DFT results

| crystal | symmetry | theory | volume [Å³/atom] |
|---|---|---|---|
| ordered Ge0.5Sn0.5Se0.25S0.25Te0.5 | Pm, no. 6 | PBEsol | 25.8 |